HCl-induced Ga–O cleavage of Ga(OH)2(H2O)–OIn(OH)2(H2O) in the aqueous phase (cluster representing an oxide of In, Ga, Zn or Sn, such as IGZO or ITO) (3 further explicit waters, etchant at 1 mol/L, its parts already together, a path on which the metal first binds the new group) was studied in ωB97M-V/C-PCM//B3LYP-D4 (remark: this method missed its lab check; rough, as its top isn't a saddle; the metal has fewer neighbors than in many solids, so may react far more easily than its film; the metal may hold too few waters; ωB97M-V's barriers on metals are below measured ones; forms with a further bridge, which can be much lower, were left out), where its Gibbs energy of activation at 25 °C taken as the largest increase from the reactants or any preceding minimum equals 37.3 kJ/mol and its common logarithm of the transition-state theory (TST) rate per bond per second with 1 molar pre-associated etchant at 25 °C equals 6.3.
The recoil ejection of Cl from the surface of initially clean Cu(100) with 1.0 Cl atoms added per nm² (kick along the outward normal to the Cl atom, which has 4 Cl-Cu bonds to the surface and is outermost, 1.01 nm² cell at 0 K) was studied in RPBE on r2SCAN geometries (remark: the same calculation in r2SCAN missed its lab check on differences between elements' cohesive energies), where its unrelaxed removal energy of neutral Cl (all atoms fixed) equals 2.99 eV.
Ce-doped tetragonal ZrO2 (P42/nmc) with 6.25% of the cation sites substituted (clamped to the polar phase's (001) plane at -2% biaxial strain, in its own lowest orientation, one quasi-random Zr30Ce2O64 cell) was studied in LDA (remark: the same calculation in r2SCAN+rVV10 missed its lab check), where its orientationally averaged static dielectric constant, clamped cell equals 34.4, its static ε^S33 in the film frame, with the fourfold axis in the film plane equals 41.3, its lowest principal static dielectric constant at constant strain equals 22.0, its ε2^S (static, ε1^S ≤ ε2^S ≤ ε3^S, principal values) equals 39.8 and its largest eigenvalue of the static dielectric tensor at fixed strain equals 41.3.
Within ωB97X-D3(BJ), gaseous FeOBr2⁺ (sextet, rearranged, cation of: dibromooxoiron) is found to have a d(Fe–O) of 1.799 Å and a shortest Fe–Br distance of 2.192 Å.
the reaction AlH2(acac)* → AlH2* + acac* on Al-terminated θ-CuAl2(001) (acac: acetylacetonate) was studied in r2SCAN+rVV10//rev-vdW-DF2 (remark: the same calculation in rev-vdW-DF2 missed its lab check; the surface itself rearranges; DFT didn't follow the whole path), where its forward barrier Ea,fwd, referenced to the adsorbed reactant equals 1.09 eV.
AlCl3 adsorbed on a bare anatase TiO2(001) slab (coverage 0.78 per nm², intact) was studied in ωB97M-V//r2SCAN+rVV10 (remark: not checked against measurements; partly dissociated, with a bond stretched by over 18%; the real surface's reconstruction is left out; counts from the monomer, though the vapour can be largely dimers; a bond of the surface opens), where its electronic adsorption energy ΔE_ads, exothermic negative equals -4.44 eV.
Within B3LYP-D4/C-PCM with no outer waters, [VO2(OH)2]− in water (tetrahedral, singlet) is found to have an internuclear distance between the most positively charged H and the O bonded to it of 0.971 Å, a zero point energy EZP of 84.0 kJ/mol and a number of atoms directly bonded to the vanadium atom of 4.
Within PBEsol on rescaled r2SCAN geometries, a freestanding (111) thin film (t = 0.51 nm) of CoSi (cobalt monosilicide) (space group P213) (8 atomic layers, unlike faces with the top one Co-terminated and cut 0.71 Å above the next Si layer, 300 K, current along [10-1]) (remark: not checked against measurements; a lower magnetic state may have been missed; functionals differ widely on its moments) is found to have a ballistic electrical conductance per unit transverse length of 2.71 G₀/nm, a ballistic conductance per unit cross-sectional area of 0.414 ×10¹⁵ S/m², a (G_bal/A)/(G_bal/A)_bulk of 5.45, a σ/σ_bulk (same constant τ) of 3.87 and a percentage of ballistic conductance carried by majority-spin electrons of 44 %.
the reaction Mo((CH3)3CN)2(N(CH3)2)2* + H* → Mo((CH3)3CN)2(N(CH3)2)* + HN(CH3)2* on Mo(321) was studied in harmonic transition-state theory on r2SCAN+rVV10//rev-vdW-DF2 (remark: the same calculation in rev-vdW-DF2 missed its lab check on barriers; only an estimate, as no saddle converged), where its common logarithm of the rate constant of the forward reaction in s⁻¹ per site, at 200 °C and unit coverages equals -2.5, its common logarithm of the rate constant of the forward reaction in s⁻¹ per site, at 300 °C and unit coverages equals 0.0, its common logarithm of the rate constant of the forward reaction in s⁻¹ per site, at 400 °C and unit coverages equals 1.8 and its log₁₀(k_−1/s⁻¹), reverse step, per site with θ = 1 for each reacting adsorbate, T = 300 °C equals -11.3.
ZnO (wurtzite), Ga content 4.17% of cation sites, compensating cation vacancies 2.08% of cation sites (stress-free, one quasi-random Zn45Ga2O48 cell) was studied in r2SCAN (remark: not checked against measurements), where its static dielectric tensor component ε11 = ε22 at constant strain (3 ∥ c) equals 8.81 and its c-axis static dielectric constant, strain-clamped equals 10.34.
SiCl3CH3 on Si-terminated TaSi2(10-12) was studied in RPBE//rev-vdW-DF2 (remark: the same calculation in rev-vdW-DF2 missed its lab check), where its adsorbate binding energy (negative = attractive) equals 0.21 eV and its ΔE_form (ref. CH4(g), SiH4(g), HCl(g), H2(g)) equals -1.75 eV.
Within r2SCAN, P substituting for Ru at the coincidence interface of RuAl(110) with Si-terminated 3C-SiC(111) (one solute atom per 1.64 nm², matched at 13:20 surface cells, rotated by 16.1°, SiC strained by 0.8% and -1.3%) (remark: this method missed its lab check; an idealized interface, with no sites tried inside the SiC; the host has moments that may be an artifact) is found to have a Δ(2γ_int) per solute atom in the Rice-Wang model, solute on the RuAl fracture surface (negative = embrittling) of -1.11 eV and a change in work of separation per unit area, solute on the RuAl fracture surface of -0.11 J m⁻².
octafluorocyclobutane adsorbed on amorphous SiO2 with 4.1 OH per nm² (coverage 0.69 per nm², intact) was studied in rev-vdW-DF2//r2SCAN+rVV10 (remark: the same calculation in r2SCAN+rVV10 missed its lab check; one small patch, and a learned potential made the glass; the surface is metastable, as it has a lower form), where its electronic adsorption energy ΔE_ads, exothermic negative equals -0.47 eV.
Interstitial nitrogen (N_{i}) diffusion in zinc-blende Si0.5Ge0.5 (space group F-43m) (an ordered alloy, path: the lowest for long-range travel, charge -1) was studied in PBEsol (remark: not checked against measurements), where its lowest principal value of the elastic dipole difference, saddle point minus orientation-averaged ground state (positive = expansive) equals -12.8 eV, its ΔP2 (ΔP1 ≤ ΔP2 ≤ ΔP3), principal values of the saddle-point elastic dipole minus the orientation-averaged ground-state dipole, positive = expansive equals 0.6 eV and its max. principal value of the migration dipole tensor, transition state minus orientational average of the ground state (> 0 for expansion) equals 10.9 eV.
Within PBEsol, a 6-atom Al cluster on bare θ-TaN(0001), ending in Ta (lowest form found, unreacted with the surface) (remark: the same calculation in r2SCAN+rVV10 missed its lab check; a larger cell may hold a lower, longer shape) is found to have a detachment energy of one atom to an isolated adatom of 1.11 eV and an energy required to break up into separate 4- and 2-atom clusters on the surface of 1.87 eV.
an interstitial Cu atom in amorphous hydrogenated silicon carbonitride, a-SiCN:H, containing 21 at.% H (charge +2, Fermi level at mid-gap, mean over cells' lowest sites) was studied in DD-PBE0 on r2SCAN geometries (remark: not checked against measurements; the glass is a bond-switching model; the guest binds to a flaw of the glass in some cells; an electronic state is unsure; the glass settled further in some cells), where its E_sol (ref. free Cu atom) equals -0.16 eV.
Within LAK on r2SCAN geometries, an O atom (bonded to 2 In and 2 Zn; 3.59 Å from the defect) at an O vacancy (charge 0; the missing O was bonded to 2 In and 2 Zn; nearest metals Zn at 1.7 Å, In at 2.0 Å, In at 2.1 Å, Zn at 2.4 Å and In at 3.2 Å) in amorphous In-Ga-Zn-O (In:Ga:Zn = 1:1:2) (remark: such values missed their lab check; a learned potential made the glass) is found to have a ¹⁷O quadrupolar coupling constant C_Q of -1.97 MHz.
Within PBEsol (partly with r2SCAN force constants) + T-matrix and Boltzmann transport, lithium at an interstitial site in 4H-carborundum (space group P63mc) (4H polytype, charge +1, no free-carrier scattering, 1e20 defects/cm³, averaged over directions) (remark: the same calculation in r2SCAN missed its lab check on dopants that give free carriers; the defect's scattering is probably a little low) is found to have a lattice thermal conductivity at 300 K with defect scattering from force-constant changes only (defect mass neglected) of 349 W/(m·K).
Within RPBE, C (space group Fd-3m) (under a constant hydrostatic pressure of 4 GPa, in tension along [100], other stresses relaxed, stress and strain counted from the hydrostatic state) is found to have a true tensile stress at 15% strain of 129.7 GPa, a true tensile stress at 17.5% strain of 145.5 GPa, a true tensile stress at 20% strain of 159.1 GPa, a true tensile stress at 22.5% strain of 171.0 GPa, a true tensile stress at 25% strain of 181.1 GPa and a true tensile stress at 27.5% strain of 189.4 GPa.
the gas-phase dissociative electron attachment e⁻ + MoCl(NCMe)2 → Mo(NCMe)2⁻ + Cl (NCMe: acetonitrile) was studied in ωB97M-V//ωB97X-D3(BJ) (remark: not checked against measurements; spin-contaminated), where its minimum energy thermochemically required for the reaction at 0 K equals 4.01 eV.
Within rev-vdW-DF2, Br substituting for one Si atom at a depth of 1.4 Å in Si-terminated RhSi(011) (MnP structure) (axes b < a < c) (remark: this method missed its lab check on pure metals; metastable, as the impurity lies over 1 eV lower away from the site) is found to have a Br_Si defect formation energy with chemical potentials fixed by gas-phase HBr minus ½ H2 for Br and the elemental solid for Si of 2.90 eV.
the nitrogen-on-oxygen substitutional defect in amorphous indium-gallium-zinc oxide (In:Ga:Zn molar ratio of 4:2:3) (mean over sites) was studied in HISS (remark: a learned potential made the glass; not checked against measurements, and a related check on crystals missed; a single hole may be bound too weakly), where its (0/+1) thermodynamic transition level below the conduction band edge equals 1.31 eV, its (−1/0) thermodynamic transition level below the conduction band edge equals 0.94 eV, its (0/+1) thermodynamic transition level above the valence band edge equals 1.82 eV and its (−1/0) thermodynamic transition level above the valence band edge equals 2.19 eV.
A surface Ru atom (bonded to 9 Ru, and to F of the adsorbate; level with the adsorbate-free surface's top heavy atom; one of 2 alike) beside intact adsorbed hexafluorobutadiene on pristine ruthenium (0001) substrate (coverage 0.99 per nm²) was studied in RPBE ΔSCF on r2SCAN+rVV10 geometries (remark: its lab check passed, but had no case like this), where its Ru 3d5/2 XPS peak position on a Fermi-referenced binding-energy scale calibrated with one measured line equals 279.68 eV and its Ru 3d5/2 CLS relative to the substrate component equals -0.31 eV.
ZnO (wurtzite), Y content 8.33% of cation sites, compensating cation vacancies 4.17% of cation sites (stress-free, one quasi-random Zn42Y4O48 cell, single domain) was studied in PBEsol (remark: not checked against measurements; functionals disagree widely), where its piezoelectric coefficient e33 equals 1.03 C/m².